DFT (r2SCAN) run on In1 N2 Ti3 (space group P63/mmc, no. 194), neutral titanium-on-indium antisite defect, 48-atom cell finished: mean outward shift of the defect site's first shell of neighbours = -0.004 Å, largest shift of a host atom = 0.036 Å
DFT (r2SCAN) run on Al4 Cu1 Rh3 (space group Pmmm, no. 47), neutral aluminum monovacancy (next to 4 Cu and 4 Rh), 32-atom cell finished: mean outward shift of the defect site's first shell of neighbours = -0.074 Å, largest shift of a host atom = 0.153 Å
DFT (r2SCAN) run on Ir1 Ni1 Sc1 Y1 (space group F-43m, no. 216), neutral iridium-on-yttrium antisite defect, 32-atom cell finished: mean outward shift of the defect site's first shell of neighbours = -0.165 Å, largest shift of a host atom = 0.274 Å
DFT-PBEsol run on C1 Ge4 Si4 Sn1 (space group I-4m2, no. 119), neutral silicon-on-carbon antisite defect, 50-atom cell finished: mean outward shift of the defect site's first shell of neighbours = 0.359 Å, largest shift of a host atom = 0.365 Å
DFT (r2SCAN) run on As1 Be1 Ge1 P1 (space group Cc, no. 9), neutral germanium-on-arsenic antisite defect, 40-atom cell finished: mean outward shift of the defect site's first shell of neighbours = 0.006 Å, largest shift of a host atom = 0.070 Å
DFT (r2SCAN) run on Ca4 La1 Se5 (space group I4/mmm, no. 139), neutral selenium monovacancy (next to 2 Ca and 4 La), 30-atom cell finished: mean outward shift of the defect site's first shell of neighbours = -0.007 Å, largest shift of a host atom = 0.016 Å
r2SCAN+rVV10 run on Pd2 S1 Se1 Te2 (space group P21, no. 4), neutral sulfur-on-tellurium antisite defect (site 1 of 2), 24-atom cell finished: mean outward shift of the defect site's first shell of neighbours = -0.100 Å, largest shift of a host atom = 0.168 Å
DFT-PBEsol run on Ag2 P1 Rb1 S2 Se2 (space group C2, no. 5), neutral sulfur monovacancy, 32-atom cell (remark: doubtful: the result may have an error that comes from the set-up or the analysis) finished: mean outward shift of the defect site's first shell of neighbours = -0.373 Å
DFT (r2SCAN) run on CaIrCoSi2 (space group I-4m2), neutral Si vacancy, 25-atom cell finished: mean outward shift of the defect site's first shell of neighbours = 0.018 Å, largest shift of a host atom = 0.155 Å
DFT (r2SCAN) run on HgMnO3 (space group R-3), neutral Mn-on-Hg antisite, 30-atom cell finished: mean outward shift of the defect site's first shell of neighbours = -0.131 Å, largest shift of a host atom = 0.167 Å
DFT (r2SCAN) run on Al4 As4 In3 Sb3 (space group P1, no. 1), neutral antimony-on-indium antisite defect (next to 4 Sb), 42-atom cell finished: mean outward shift of the defect site's first shell of neighbours = 0.143 Å, largest shift of a host atom = 0.272 Å
DFT (r2SCAN) run on La6CoZn2 (space group P-62m), neutral La vacancy (14-fold site), 27-atom cell (remark: doubtful: the result may have an error that comes from the set-up or the analysis) finished: mean outward shift of the defect site's first shell of neighbours = 0.529 Å
DFT (r2SCAN) run on TlFeS2 (space group C2/m), neutral S vacancy (site 1 of 2), 32-atom cell (remark: doubtful) finished: mean outward shift of the defect site's first shell of neighbours = 0.406 Å, largest shift of a host atom = 0.570 Å
DFT (r2SCAN) run on zinc-blende AlAs (space group F-43m), neutral Al-on-As antisite, 32-atom cell finished: mean outward shift of the defect site's first shell of neighbours = 0.107 Å, largest shift of a host atom = 0.107 Å
DFT (r2SCAN) run on Fe4 Hf3 Ta1 (space group P4/mmm, no. 123), neutral hafnium monovacancy (site 1 of 2), 32-atom cell finished: mean outward shift of the defect site's first shell of neighbours = -0.045 Å, largest shift of a host atom = 0.050 Å
DFT (r2SCAN) run on Al4 Ni1 Pt2 Ru1 (space group I4/mmm, no. 139), neutral ruthenium-on-aluminum antisite defect, 32-atom cell finished: mean outward shift of the defect site's first shell of neighbours = 0.012 Å, largest shift of a host atom = 0.229 Å
r2SCAN+D3(BJ) run on Hf3ZrS7Se (space group Pm), neutral S vacancy (site 4 of 7), 24-atom cell finished: mean outward shift of the defect site's first shell of neighbours = 0.070 Å, largest shift of a host atom = 0.072 Å
DFT (r2SCAN) run on Cu1 Sn1 Zr1 (space group P31m, no. 157), neutral copper-on-zirconium antisite defect, 27-atom cell finished: mean outward shift of the defect site's first shell of neighbours = -0.007 Å, largest shift of a host atom = 0.168 Å
DFT (r2SCAN) run on stannite-type CuMn2InSe4 (space group I-42m), neutral Mn vacancy, 32-atom cell finished: mean outward shift of the defect site's first shell of neighbours = -0.084 Å, largest shift of a host atom = 0.123 Å
DFT (r2SCAN) run on Cd1 Cs1 La1 Te3 (space group Cmcm, no. 63), neutral lanthanum monovacancy, 36-atom cell finished: mean outward shift of the defect site's first shell of neighbours = -0.386 Å, largest shift of a host atom = 0.778 Å
DFT (r2SCAN) run on Ag7 Rh1 (space group Fm-3m, no. 225), neutral silver-on-rhodium antisite defect, 32-atom cell finished: mean outward shift of the defect site's first shell of neighbours = 0.029 Å, largest shift of a host atom = 0.029 Å
DFT (r2SCAN) run on Cd3ZnSSe3 (space group Pm), neutral Se vacancy (site 3 of 3), 32-atom cell finished: mean outward shift of the defect site's first shell of neighbours = -0.314 Å, largest shift of a host atom = 0.734 Å
DFT (r2SCAN) run on As1 Au1 O4 (space group I-4, no. 82), neutral arsenic monovacancy, 48-atom cell finished: mean outward shift of the defect site's first shell of neighbours = 0.198 Å, largest shift of a host atom = 0.243 Å
DFT (r2SCAN) run on Al3 Ga3 In1 N7 (space group R3m, no. 160), neutral gallium-on-aluminum antisite defect (site 3 of 3), 42-atom cell finished: mean outward shift of the defect site's first shell of neighbours = 0.051 Å, largest shift of a host atom = 0.051 Å